Simulation summary

PBEsol predicts that a single Ge adatom on the Mo(211) surface (remark: not checked against measurements) has an adsorption energy from the free atom (negative if bound) of -5.890 eV.